Calculated properties

1. gaseous P(OH)3: PBE0-D3(BJ) molecular dipole moment 1.72 D, E_HOMO -7.35 eV, calculated HOMO-LUMO energy gap 7.05 eV, vibrational zero-point energy 114.3 kJ/mol, S°_298 311 J/(mol K), harmonic IR peak position of the most intense band 866 cm⁻¹
2. free-standing monolayer phosphorene with an Cu adatom: rev-vdW-DF2 (remark: not checked against measurements) binding energy of the free neutral atom to the sheet (positive if bound) 2.29 eV
3. wurtzite Al0.67Sc0.33N doped with 16.7% B on the cation sites, (0001) layer biaxially strained by -1%, one quasi-random Al24Sc16B8N48 structure, one polar domain: r2SCAN+rVV10 (remark: this method missed its lab check) d33,f along the film normal 9.41 pm/V
4. AlN(0001) surface terminated by NH2 on three quarters of the top Al and by NH3 on the remaining quarter, reaction N-H* + Hf(MeCp)2Me(OMe) → N-Hf(MeCp)2(OMe)* + CH4 (Hf(MeCp)2Me(OMe) = methoxo(methyl)bis(methylcyclopentadienyl)hafnium), supercell area of 1.00 nm²: r2SCAN+rVV10 (remark: not checked against measurements; the polar slab has an unscreened field) reaction energy from the separated reactants to the adsorbed products -0.12 eV, reaction energy from the separated reactants to the separated products 0.13 eV, reaction energy from the separated reactants to the separated products, with the surface annealed 0.00 eV, by-product desorption energy 0.25 eV
5. OH,H-co-terminated Si(100)-(2×1), one OH and one H per dimer, with same-side placement of every OH in the row, etch step (*Si)2(*SiH)Si(OH) + HF(g) + HF(g) → (*Si)(*SiH)SiF(OH) + *SiH + HF(g) (HF breaking the Si-Si back bond, with a second HF as the proton's relay), cell area 1.18 nm²: r2SCAN+rVV10 (remark: not checked against measurements) total adsorption energy of both molecules before reaction, negative if bound -1.49 eV, reaction energy from the separated reactants to the separated products -0.99 eV, ΔE from separated reactants to adsorbed products, prior to desorption -1.29 eV, E_des of the gaseous product 0.30 eV
6. sapphire (Al2O3), Ag_{i} diffusion, path: the lowest for long-range travel, charge +2: DFT (PBEsol) (remark: a rival form or path lies close; the supercell may bias an open shell's anisotropy; not checked against measurements) biaxial strain sensitivity of the activation energy for migration, (001) plane, tension positive -7 meV/%, min. dE_m/dε over orientations (uniaxial stress ∥ [100], tensile ε > 0) -32 meV/%, upper limit over orientations of the slope of hopping barrier versus tensile strain, uniaxial loading along [100] 55 meV/%
7. amorphous indium gallium zinc oxide with an atomic ratio of In:Ga:Zn = 2:1:1, Zn atom (bonded to 5 O and 1 H; to 5 O without the defect; 1.81 Å from the defect) at interstitial H (charge -1; as H on metal; nearest metals Zn at 1.7 Å, Zn at 1.8 Å, In at 2.1 Å, In at 3.1 Å and In at 3.3 Å): LAK on r2SCAN geometries (remark: such values missed their lab check; a learned potential made the glass; usually not the lowest form at this charge) ⁶⁷Zn quadrupolar coupling constant C_Q -10.5 MHz
8. gaseous LuI3, name: lutetium triiodide: CCSD(T)//ωB97X-D3(BJ) (remark: not checked against measurements; probably a little low, as the bonds to iodine come out too short) vertical electron affinity (VEA) 1.49 eV, VDE of the anion 1.75 eV
9. reaction SiH2(PH3)(g) + e⁻ → SiH(PH3)⁺(g) + H(g) + 2e⁻: ωB97M-V//ωB97X-D3(BJ) (remark: not checked against measurements) 0 K thermochemical threshold energy 9.99 eV
10. H + N system (two neutral atoms in free space), collision: head-on, energy: CM frame, electronic state: lowest found: scalar-relativistic r2SCAN (remark: not checked against measurements) r_min(E = 1000 eV) 0.0700 Å
11. 2H-MoSe2 in P63/mmc, Al replacing Mo: DD-RSH-CAM (remark: this method missed its lab check on levels) zero-phonon line for electron capture in charge state 0 0.87 eV, reorganization energy for electron capture by the q = 0 defect 0.03 eV, emission peak energy for radiative electron capture in charge state 0 0.84 eV, FWHM at 300 K of the luminescence from electron capture by a centre of charge 0 0.09 eV
12. Si3N4 (amorphous, 4.3 NH2 + 4.3 NH per nm²), surface Si atom (bonded to 4 N; 3.5 Å below the adsorbate-free surface's top heavy atom) beside reacted InMe3 (split into C2H6In (on N) and CH3 (on Si)), at a coverage of 0.86/nm²: r2SCAN ΔSCF on r2SCAN+rVV10 geometries (remark: its lab check passed, but had no case like this; one small patch, and a learned potential made the glass; the surface is metastable, as it has a lower form; other products may be lower) EB(Si 2p3/2) (adsorbate-free surface E_vac = 0, calibrated to one experimental line) 105.22 eV, Si 2p3/2 BE shift from the substrate signal -0.02 eV, Si 2p3/2 initial-state shift vs. the substrate line 0.01 eV, final-state relaxation term in BE(Si 2p3/2) − BE(substrate Si 2p3/2) -0.03 eV
13. the reaction Ru(acac)2* + O* → Ru(acac)* + CH3C(O)2CHC(CH3)O* on Ru(10-15), acac: acetylacetonate: RPBE//rev-vdW-DF2 (remark: this method puts whole depositions too far uphill) ΔE_rxn (species adsorbed separately) 0.85 eV
14. In-Zn-O in the amorphous phase (In:Zn at. ratio 1:3), Zn atom (bonded to 4 O; 3.99 Å from the defect) at an O vacancy (charge +2; the missing O was bonded to 1 In and 3 Zn; nearest metals In at 2.1 Å, Zn at 2.3 Å, Zn at 2.7 Å, Zn at 3.1 Å and Zn at 3.2 Å): LAK on r2SCAN geometries (remark: such values missed their lab check; a learned potential made the glass) ⁶⁷Zn quadrupolar coupling constant C_Q -18.4 MHz
15. amorphous In-Ga-Zn oxide (In:Ga:Zn = 3:1:1), O atom (bonded to 4 In; 2.78 Å from the defect) at an O vacancy holding two H (charge 0; as two H on metals; the missing O was bonded to 1 In and 3 Zn; nearest metals Zn at 1.9 Å, Zn at 2.1 Å, In at 2.1 Å, Zn at 2.8 Å and Zn at 3.3 Å): DFT (r2SCAN) (remark: such values missed their lab check; a learned potential made the glass) NQCC C_Q for ¹⁷O 1.74 MHz, EFG tensor asymmetry 0.73
16. amorphous HfO2 with 6.7 OH per 100 Å² of surface, reaction [C2H3O2]* + Hf(MeCp)2Me(OMe) → Me* + [C2H3O2]Hf(MeCp)2(OMe)* (Hf(MeCp)2Me(OMe) = methoxo(methyl)bis(methylcyclopentadienyl)hafnium) at a full inhibitor layer of acetic acid (bound by AcOH + OH* → C2H3O2* + H2O; 6.7 per nm²), less one molecule per cell,, supercell area of 1.19 nm²: HSE06-D3(BJ)//r2SCAN+rVV10 (remark: not checked against measurements; one patch of a glass that a learned potential made) apparent barrier (transition state vs. separated reactants) 1.05 eV, activation barrier from the adsorbed state 1.88 eV, reaction energy from the separated reactants to the adsorbed products 0.50 eV